DFT results

[optB88-vdW] tungsten sulfide (WS₂) (P6₃/mmc), 2H polytype, in shear on (10-10) along [-12-10], other stresses relaxed: true (Cauchy) shear stress when sheared by 1.4% = 1.24 GPa, true (Cauchy) shear stress when sheared by 3.5% = 3.07 GPa, true (Cauchy) shear stress when sheared by 7% = 5.93 GPa, true (Cauchy) shear stress when sheared by 10.5% = 8.37 GPa
[r²SCAN] Ge (Fd-3m), ordered alloy with O on 1 of 16 Ge sites, neutral Ge15O cell of symmetry Imm2, in shear on (111) along [11-2], other stresses relaxed (remark: the cell distorts with no load, and only one orientation of that was followed): true (Cauchy) shear stress when sheared by 1.4% = 0.46 GPa, true (Cauchy) shear stress when sheared by 3.5% = 1.15 GPa, true (Cauchy) shear stress when sheared by 7% = 2.15 GPa, true (Cauchy) shear stress when sheared by 10.5% = 3.01 GPa, true (Cauchy) shear stress when sheared by 14% = 3.69 GPa, true (Cauchy) shear stress when sheared by 17.5% = 4.17 GPa
[r²SCAN] tantalum nitride (TaN) (P6̄2m), ε-phase structure, in shear on (01-10) along [2-1-10], other stresses relaxed: true (Cauchy) shear stress when sheared by 1.4% = 2.41 GPa, true (Cauchy) shear stress when sheared by 3.5% = 6.01 GPa, true (Cauchy) shear stress when sheared by 7% = 11.9 GPa, true (Cauchy) shear stress when sheared by 10.5% = 17.6 GPa, true (Cauchy) shear stress when sheared by 14% = 22.8 GPa, true (Cauchy) shear stress when sheared by 17.5% = 27.7 GPa
[RPBE] barium titanium oxide (BaTiO₃) (P4mm), tetragonal perovskite structure, in shear on (010) along [101], other stresses relaxed (remark: in r2SCAN the structure is unstable, or nearly so, even before it's strained; the structure may change to another form before the highest stress): true (Cauchy) shear stress when sheared by 17.5% = 5.43 GPa, true (Cauchy) shear stress when sheared by 21% = 6.09 GPa, true (Cauchy) shear stress when sheared by 24.5% = 6.66 GPa, true (Cauchy) shear stress when sheared by 28% = 7.15 GPa, true (Cauchy) shear stress when sheared by 31.5% = 7.50 GPa, true (Cauchy) shear stress when sheared by 35% = 7.69 GPa
[r²SCAN] Be (P6₃/mmc), in shear on (10-10) along [-12-10], other stresses relaxed: true (Cauchy) shear stress when sheared by 14.9% = 14.4 GPa, true (Cauchy) shear stress when sheared by 16.2% = 14.2 GPa, true (Cauchy) shear stress when sheared by 17.5% = 13.8 GPa
[PBEsol] TiO2 (I41/amd), anatase structure, in shear on (011) along [100], other stresses relaxed: true (Cauchy) shear stress when sheared by 1.4% = 0.83 GPa, true (Cauchy) shear stress when sheared by 3.5% = 2.04 GPa, true (Cauchy) shear stress when sheared by 7% = 4.08 GPa, true (Cauchy) shear stress when sheared by 10.5% = 6.09 GPa, true (Cauchy) shear stress when sheared by 12.2% = 6.96 GPa, true (Cauchy) shear stress when sheared by 13.1% = 7.30 GPa
[r²SCAN] molybdenum silicide (MoSi₂) (P6₂22), C40 structure, in shear on (0001) along [01-10], other stresses relaxed (remark: treated as a metal, though r2SCAN gives it a small gap): true (Cauchy) shear stress when sheared by 21% = 27.1 GPa, true (Cauchy) shear stress when sheared by 22.3% = 27.4 GPa, true (Cauchy) shear stress when sheared by 24.5% = 26.7 GPa, true (Cauchy) shear stress when sheared by 28% = 16.9 GPa
[RPBE] BAs (F4̄3m), under a constant hydrostatic tension of 2 GPa, in shear on (111) along [11-2], other stresses relaxed, stress and strain counted from the hydrostatic state: true (Cauchy) shear stress when sheared by 21% = 15.4 GPa, true (Cauchy) shear stress when sheared by 24.5% = 16.4 GPa, true (Cauchy) shear stress when sheared by 28% = 17.2 GPa, true (Cauchy) shear stress when sheared by 31.5% = 17.6 GPa, true (Cauchy) shear stress when sheared by 35% = 17.9 GPa, true (Cauchy) shear stress when sheared by 38.5% = 17.9 GPa
[RPBE] cerium oxide (CeO₂) (Fm3̄m), fluorite-type structure, in shear on (001) along [100], other stresses relaxed: true (Cauchy) shear stress when sheared by 1.4% = 0.56 GPa, true (Cauchy) shear stress when sheared by 3.5% = 1.41 GPa, true (Cauchy) shear stress when sheared by 7% = 2.80 GPa, true (Cauchy) shear stress when sheared by 10.5% = 4.18 GPa, true (Cauchy) shear stress when sheared by 14% = 5.51 GPa, true (Cauchy) shear stress when sheared by 17.5% = 6.77 GPa
[PBEsol] VN (Fm-3m), in shear on (110) along [1-10], other stresses relaxed (remark: in r2SCAN the structure is unstable, or nearly so, even before it's strained): true (Cauchy) shear stress when sheared by 1.4% = 3.58 GPa, true (Cauchy) shear stress when sheared by 3.5% = 8.97 GPa, true (Cauchy) shear stress when sheared by 7% = 17.0 GPa, true (Cauchy) shear stress when sheared by 10.5% = 23.5 GPa, true (Cauchy) shear stress when sheared by 14% = 27.9 GPa, true (Cauchy) shear stress when sheared by 17.5% = 30.2 GPa
[r²SCAN] rhodium silicide (RhSi) (P2₁3), B20 structure, in shear on (001) along [010], other stresses relaxed: true (Cauchy) shear stress when sheared by 15.7% = 11.6 GPa, true (Cauchy) shear stress when sheared by 17.5% = 11.3 GPa, true (Cauchy) shear stress when sheared by 21% = 5.85 GPa
[RPBE] SiC (P6₃mc), wurtzite structure, in shear on (0001) along [1-100], other stresses relaxed: true (Cauchy) shear stress when sheared by 1.4% = 2.10 GPa, true (Cauchy) shear stress when sheared by 3.5% = 5.22 GPa, true (Cauchy) shear stress when sheared by 7% = 10.3 GPa, true (Cauchy) shear stress when sheared by 10.5% = 15.1 GPa, true (Cauchy) shear stress when sheared by 14% = 19.4 GPa, true (Cauchy) shear stress when sheared by 17.5% = 23.3 GPa